DFT results

conversion of adsorbed CH2CH(O)CCH and adsorbed oxygen into adsorbed CHCCH(CH)O and adsorbed OH on Rh(100) by harmonic transition-state theory on RPBE//rev-vdW-DF2 => log10(k_f/s⁻¹) at 200 °C, per site at unit coverages 2.1, log10(k_f/s⁻¹) at 300 °C, per site at unit coverages 4.0, log10(k_f/s⁻¹) at 400 °C, per site at unit coverages 5.2, log10 of the reverse rate constant in s⁻¹ at 300 °C, per site at unit coverages 3.4
reaction Ru(PhEt)(chd)* → Ru(cyclo[C(CH2CH2)CHCHCHCHCH])(chd)* + H* on Ru(10-15) precovered with 5.9 CO per nm², 1.69 nm² cell, PhEt: ethylbenzene, chd: 1,3-cyclohexadiene by harmonic transition-state theory on RPBE//rev-vdW-DF2 (remark: a bond is so stretched that an adsorbate may be little more than its pieces; an adsorbate's ring lies on the surface, and has nearly left its metal; may be too fast, as any rise to the separated fragments isn't counted; the reactant is unbound in this method, so this means little) => log10(k_f/s⁻¹) at 200 °C 2.6, log10(k_f/s⁻¹) at 300 °C 4.3, log10(k_f/s⁻¹) at 400 °C 5.6
reaction MoH2Cp2* + O* → MoH2(cyclo[CCHCHCHCH])(Cp)* + OH* on Mo(110) precovered with 6.8 O per nm², 1.75 nm² cell by harmonic transition-state theory on optB88-vdW//rev-vdW-DF2 (remark: the same calculation in rev-vdW-DF2 missed its lab check on clean surfaces' barriers; an adsorbate's ring lies on the surface, and has nearly left its metal; may be too fast, as any rise to the separated fragments isn't counted) => log10(k_f/s⁻¹) at 200 °C, per site at unit coverages -2.8, log10(k_f/s⁻¹) at 300 °C, per site at unit coverages 0.0, log10(k_f/s⁻¹) at 400 °C, per site at unit coverages 1.9
decomposition of SiH2Cl2* to SiHCl2* + H* over silicon-terminated CoSi2(111) with preadsorbed cobalt (5.4 atoms/nm²), 1.12 nm² cell by harmonic transition-state theory on rev-vdW-DF2 (remark: this method missed its lab check on clean surfaces' barriers; an adsorbed state may be short-lived; it may split as it lands) => log10(k_f/s⁻¹) at 200 °C 12.8, log10(k_f/s⁻¹) at 300 °C 12.8, log10(k_f/s⁻¹) at 400 °C 12.9
surface reaction NH3* + O* → NH2* + OH* on an Si/Ti-terminated C54-TiSi2(131) slab in the a < b < c axis setting by harmonic transition-state theory on RPBE//rev-vdW-DF2 => log10(k_f/s⁻¹) at 200 °C, per site at unit coverages -1.5, log10(k_f/s⁻¹) at 300 °C, per site at unit coverages 0.8, log10(k_f/s⁻¹) at 400 °C, per site at unit coverages 2.4, log10 of the reverse rate constant in s⁻¹ at 300 °C, per site at unit coverages 6.6
reaction Ni(iPr-dad)2* → Ni(iPr-dad)* + iPr-dad* on Ni/Si-terminated NiSi(111) precovered with 3.9 Cl per nm², 1.54 nm² cell, iPr-dad: 1,4-diisopropyl-1,4-diazabutadiene by harmonic transition-state theory on optB88-vdW//rev-vdW-DF2 (remark: the same calculation in rev-vdW-DF2 missed its lab check on clean surfaces' barriers; includes a transfer of charge that depends on the cell, and is probably overstated; the search may have missed a lower arrangement of the layer; may be too fast, as any rise to the separated fragments isn't counted) => log10(k_f/s⁻¹) at 200 °C -3.6, log10(k_f/s⁻¹) at 300 °C -0.5, log10(k_f/s⁻¹) at 400 °C 1.6
the reaction Hf(NH)Cl2* → HfCl2* + NH* on Hf/N-terminated HfN(100) by harmonic transition-state theory on r²SCAN+rVV10//rev-vdW-DF2 (remark: the same calculation in rev-vdW-DF2 missed its lab check on barriers) => log10(k_f/s⁻¹) at 200 °C -9.7, log10(k_f/s⁻¹) at 300 °C -5.7, log10(k_f/s⁻¹) at 400 °C -2.8, log10 of the reverse rate constant in s⁻¹ at 300 °C, per site at unit coverages 6.8
the reaction AlI3* → AlI2* + I* on Al/Co-terminated CoAl(110) precovered with 14.3 Al per nm², 0.91 nm² cell by harmonic transition-state theory on optB88-vdW//rev-vdW-DF2 (remark: the same calculation in rev-vdW-DF2 missed its lab check on clean surfaces' barriers; may be too fast, as any rise to the separated fragments isn't counted) => log10(k_f/s⁻¹) at 200 °C 12.0, log10(k_f/s⁻¹) at 300 °C 12.1, log10(k_f/s⁻¹) at 400 °C 12.2, log10 of the reactive sticking probability at 300 °C 0.0
reaction H2* + Cl* → HCl* + H* on Al-terminated γ-TiAl(110) precovered with 11.0 Cl per nm², 1.37 nm² cell by harmonic transition-state theory on RPBE//rev-vdW-DF2 (remark: the surface itself rearranges; the layer rearranges into a lower form than its reference; the layer has a lower arrangement that the search missed; the barrier may be too high, as the path starts above the reactants' lowest state; may include a further rebuilding of the surface; the layer is metastable) => log10(k_f/s⁻¹) at 200 °C, per site at unit coverages -25.7, log10(k_f/s⁻¹) at 300 °C, per site at unit coverages -19.5, log10(k_f/s⁻¹) at 400 °C, per site at unit coverages -15.2
fragmentation of adsorbed Al(CH3)F2 into AlF2 and CH3 adspecies on Al-terminated NiAl(100) by harmonic transition-state theory on r²SCAN+rVV10//rev-vdW-DF2 (remark: the same calculation in rev-vdW-DF2 missed its lab check on barriers) => log10(k_f/s⁻¹) at 200 °C 5.2, log10(k_f/s⁻¹) at 300 °C 6.5, log10(k_f/s⁻¹) at 400 °C 7.3, log10 of the reverse rate constant in s⁻¹ at 300 °C, per site at unit coverages 8.3, log10 of the reactive sticking probability at 300 °C 0.0
the reaction SiFI2* → SiI2* + F* on Mo/Si-terminated tetragonal MoSi2(110) by harmonic transition-state theory on rev-vdW-DF2 (remark: this method missed its lab check on barriers) => log10(k_f/s⁻¹) at 200 °C -2.6, log10(k_f/s⁻¹) at 300 °C 0.1, log10(k_f/s⁻¹) at 400 °C 2.0, log10 of the reverse rate constant in s⁻¹ at 300 °C, per site at unit coverages 5.8
decomposition CCCCC* → CCC* + C2* on θ-CuAl2(101) with Al/Cu termination by harmonic transition-state theory on r²SCAN+rVV10//rev-vdW-DF2 (remark: the same calculation in rev-vdW-DF2 missed its lab check on barriers; the surface itself rearranges) => log10(k_f/s⁻¹) at 200 °C -3.6, log10(k_f/s⁻¹) at 300 °C -0.7, log10(k_f/s⁻¹) at 400 °C 1.4, log10 of the reverse rate constant in s⁻¹ at 300 °C, per site at unit coverages 1.6
decomposition of chemisorbed or physisorbed AlHCl2 to surface-bound AlHCl and Cl on Al/Ru-terminated RuAl(110) by harmonic transition-state theory on r²SCAN+rVV10//rev-vdW-DF2 (remark: the same calculation in rev-vdW-DF2 missed its lab check on barriers; the slab's lower magnetic state isn't used) => log10(k_f/s⁻¹) at 200 °C 11.2, log10(k_f/s⁻¹) at 300 °C 11.5, log10(k_f/s⁻¹) at 400 °C 11.7, log10 of the reverse rate constant in s⁻¹ at 300 °C, per site at unit coverages 9.7, log10 of the reactive sticking probability at 300 °C 0.0
surface reaction Nb(CH3)* ⟶ Nb* + CH3* over Si-terminated NbSi2 (10-12) bearing 9.8 Si per nm² of precoverage, 1.53 nm² cell by harmonic transition-state theory on r²SCAN+rVV10//rev-vdW-DF2 (remark: the same calculation in rev-vdW-DF2 missed its lab check on clean surfaces' barriers; the surface itself rearranges) => log10(k_f/s⁻¹) at 200 °C 4.8, log10(k_f/s⁻¹) at 300 °C 5.9, log10(k_f/s⁻¹) at 400 °C 6.7, log10 of the reverse rate constant in s⁻¹ at 300 °C, per site at unit coverages -0.3
the reaction AlH(CH3)2* + NiCl2* → AlH(CH3)2Cl* + NiCl* on Al-terminated Ni2Al3(10-11) by harmonic transition-state theory on r²SCAN+rVV10//rev-vdW-DF2 (remark: the same calculation in rev-vdW-DF2 missed its lab check on barriers) => log10(k_f/s⁻¹) at 200 °C, per site at unit coverages 8.5, log10(k_f/s⁻¹) at 300 °C, per site at unit coverages 9.1, log10(k_f/s⁻¹) at 400 °C, per site at unit coverages 9.6, log10 of the reverse rate constant in s⁻¹ at 300 °C, per site at unit coverages 9.1
the reaction SiH2N(CH3)2* → SiHN(CH3)2* + H* on Si/Ti-terminated Ti5Si3(0001) by harmonic transition-state theory on optB88-vdW//rev-vdW-DF2 (remark: the same calculation in rev-vdW-DF2 missed its lab check on barriers; the program warned about an electronic state) => log10(k_f/s⁻¹) at 200 °C 8.7, log10(k_f/s⁻¹) at 300 °C 9.4, log10(k_f/s⁻¹) at 400 °C 9.9, log10 of the reverse rate constant in s⁻¹ at 300 °C, per site at unit coverages 3.1
bond scission in CH2* yielding CH* + H* on Si-terminated TaSi2(10-12) after adsorption of an additional 15.7 Si atoms nm⁻², 1.53 nm² cell by harmonic transition-state theory on optB88-vdW//rev-vdW-DF2 (remark: the same calculation in rev-vdW-DF2 missed its lab check on clean surfaces' barriers; the layer has a lower arrangement that the search missed; the barrier may be too high, as the path starts above the reactants' lowest state; the surface itself rearranges; the layer is metastable; only an estimate, as no saddle converged) => log10(k_f/s⁻¹) at 200 °C -6.4, log10(k_f/s⁻¹) at 300 °C -3.0, log10(k_f/s⁻¹) at 400 °C -0.6
the reaction SiH2Cl2* → SiH2Cl* + Cl* on Ni-terminated δ-Ni2Si(100) (axes b < a < c) precovered with 13.4 Si per nm², 1.05 nm² cell by harmonic transition-state theory on optB88-vdW//rev-vdW-DF2 (remark: the same calculation in rev-vdW-DF2 missed its lab check on clean surfaces' barriers; the surface itself rearranges) => log10(k_f/s⁻¹) at 200 °C 7.4, log10(k_f/s⁻¹) at 300 °C 8.2, log10(k_f/s⁻¹) at 400 °C 8.8, log10 of the reverse rate constant in s⁻¹ at 300 °C, per site at unit coverages -2.4, log10 of the reactive sticking probability at 300 °C -3.3
reaction Ni(CH2CHCH2)(Cp)* + O* → Ni(Cp)* + CH2CHCH2O* on Ni(111) by harmonic transition-state theory on RPBE//rev-vdW-DF2 (remark: the path may rise further; only an estimate, as no saddle converged) => log10(k_f/s⁻¹) at 200 °C, per site at unit coverages 9.3, log10(k_f/s⁻¹) at 300 °C, per site at unit coverages 9.7, log10(k_f/s⁻¹) at 400 °C, per site at unit coverages 10.0, log10 of the reverse rate constant in s⁻¹ at 300 °C, per site at unit coverages 3.7
dissociation of BHOC(CF3)(CHC(CF3)(O))* into hfac* and BH* on the Ir(100) surface, hfac: hexafluoroacetylacetonate by harmonic transition-state theory on optB88-vdW//rev-vdW-DF2 (remark: the same calculation in rev-vdW-DF2 missed its lab check on barriers) => log10(k_f/s⁻¹) at 200 °C 5.2, log10(k_f/s⁻¹) at 300 °C 6.5, log10(k_f/s⁻¹) at 400 °C 7.5, log10 of the reverse rate constant in s⁻¹ at 300 °C, per site at unit coverages 3.5
reaction Sc(N(CH3)2)3* → Sc(N(CH3)2)2* + N(CH3)2* on Sc/Si-terminated ScSi(010) (axes c < a < b) by harmonic transition-state theory on rev-vdW-DF2 (remark: this method missed its lab check on barriers) => log10(k_f/s⁻¹) at 200 °C 3.4, log10(k_f/s⁻¹) at 300 °C 5.1, log10(k_f/s⁻¹) at 400 °C 6.3, log10 of the reverse rate constant in s⁻¹ at 300 °C, per site at unit coverages 11.7, log10 of the reactive sticking probability at 300 °C 0.0
reaction Ta((CH3)3CN)(N(CH3)2)N* → Ta((CH3)3CN)N* + N(CH3)2* on N-terminated ε-TaN(10-11) by harmonic transition-state theory on rev-vdW-DF2 (remark: this method missed its lab check on barriers) => log10(k_f/s⁻¹) at 200 °C 2.5, log10(k_f/s⁻¹) at 300 °C 4.2, log10(k_f/s⁻¹) at 400 °C 5.5, log10 of the reverse rate constant in s⁻¹ at 300 °C, per site at unit coverages 5.2
the reaction Pt(CH2CHCH2)* + H* → Pt* + CH3CHCH2* on Pt(111) by harmonic transition-state theory on optB88-vdW//rev-vdW-DF2 (remark: the same calculation in rev-vdW-DF2 missed its lab check on barriers; the saddle is only one stage's, and another may be higher; DFT didn't follow the whole path) => log10(k_f/s⁻¹) at 200 °C, per site at unit coverages 2.7, log10(k_f/s⁻¹) at 300 °C, per site at unit coverages 4.5, log10(k_f/s⁻¹) at 400 °C, per site at unit coverages 5.7, log10 of the reverse rate constant in s⁻¹ at 300 °C, per site at unit coverages 8.9
decomposition of TaCl* to Ta* and Cl* on the (110) surface of Al3Ta, Al-terminated and precovered with 17.2 Al per nm², 1.4 nm² cell by harmonic transition-state theory on r²SCAN+rVV10//rev-vdW-DF2 (remark: the same calculation in rev-vdW-DF2 missed its lab check on clean surfaces' barriers; the surface itself rearranges; a lower path, on which other bonds change too, may exist) => log10(k_f/s⁻¹) at 200 °C -3.4, log10(k_f/s⁻¹) at 300 °C -0.6, log10(k_f/s⁻¹) at 400 °C 1.5
the reaction Me-amd* + H2O2* → HMe-amd* + OOH* on Co(0001), HMe-amd: N,N'-dimethylacetamidine, Me-amd: N,N'-dimethylacetamidinate by harmonic transition-state theory on RPBE//rev-vdW-DF2 (remark: a reactant or product has no intact minimum) => log10(k_f/s⁻¹) at 200 °C, per site at unit coverages 7.8, log10(k_f/s⁻¹) at 300 °C, per site at unit coverages 8.4, log10(k_f/s⁻¹) at 400 °C, per site at unit coverages 8.9
elementary step SiCl2OH* + * → SiClOH* + Cl* on Mo5Si3(110) with Si termination by harmonic transition-state theory on RPBE//rev-vdW-DF2 => log10(k_f/s⁻¹) at 200 °C 9.3, log10(k_f/s⁻¹) at 300 °C 10.0, log10(k_f/s⁻¹) at 400 °C 10.5, log10 of the reverse rate constant in s⁻¹ at 300 °C, per site at unit coverages 5.1
bimolecular surface reaction of WF6 and AlH3 adsorbates to WF5 and AlH3F adsorbates on the (110) face of tungsten by harmonic transition-state theory on optB88-vdW//rev-vdW-DF2 (remark: the same calculation in rev-vdW-DF2 missed its lab check on barriers; an adsorbed state has a lower form, perhaps behind a barrier; the path may rise further; only an estimate, as no saddle converged) => log10(k_f/s⁻¹) at 200 °C, per site at unit coverages 9.6, log10(k_f/s⁻¹) at 300 °C, per site at unit coverages 10.0, log10(k_f/s⁻¹) at 400 °C, per site at unit coverages 10.2
reaction CN* → C* + N* on Al/Cu-terminated η2-CuAl(001) (axes b < c < a) by harmonic transition-state theory on optB88-vdW//rev-vdW-DF2 (remark: the same calculation in rev-vdW-DF2 missed its lab check on barriers) => log10(k_f/s⁻¹) at 200 °C -16.4, log10(k_f/s⁻¹) at 300 °C -11.4, log10(k_f/s⁻¹) at 400 °C -7.9, log10 of the reverse rate constant in s⁻¹ at 300 °C, per site at unit coverages -3.6